DFT results

## (11-20) Mg2CdZnS4 surface (P3m1), 6.0 Å slab
RPBE results
ionization energy: 5.88 eV

## (10-10) CdSn2Te3 surface (P-3m1), 11.6 Å slab
WC results
γ_surf: 0.46 J/m²

## SnPbS2, (110) film, slab thickness ca. 12 Å, Miller indices {100} referred to the underlying cubic lattice
DFT (LDA) results
ionization energy: 4.42 eV

## rock-salt sodium hydride, neutral Li at an interstitial site (Li_i), 32-atom cell, H-rich growth conditions
DFT (r2SCAN) results
remark: doubtful
E_form: 2.45 eV

## WMoO2S2 (P-6m2), neutral Mo vacancy (V_Mo), periodic cell with 24 atoms
PBE+D3(BJ) results
average outward relaxation of the first-neighbor shell around the defect: 0.151 Å
displacement d_max of the most displaced host atom: 1.204 Å

## SnSSe (P3m1), Nb replacing Sn (Nb_Sn) (site 2 of 2), x_Nb = 12.5%
DFT (PBE) results
remark: doubtful: the moment doesn't fit the electron count, so bands are partly filled on this k-mesh
theoretical energy gap between occupied and unoccupied states: 0.000 eV

## AuCu3, (111) film, ca. 11 Å thick, outermost copper exchanged for silver
DFT (PBEsol) results
average nearest-neighbor distance: 2.614 Å
vertical height h between the lowest and highest atoms: 9.194 Å
first-neighbor distance from a substitutional site to the film's host atoms: 2.646 Å

## VCrSe2 (P-3m1)
DFT (PBEsol) results
remark: not the ground state
ΔH_f: -0.37 eV atom⁻¹

## CuPt-ordered AlGaAs2 (R3m)
PET-OMAD-S (machine-learned potential) results
volume: 22.8 Å³ per atom

## Ti6ZnSn (P-6m2)
DFT (PBE) results
theoretical energy gap between occupied and unoccupied states: 0.000 eV

## MgCd3O4 (Pm)
WC results
volume: 15.2 Å³ per atom

## ZrSnS4 (C2/m), sheet, N = 2 layers
DFT (LDA) results
cleavage energy E_cl: 0.27 J/m²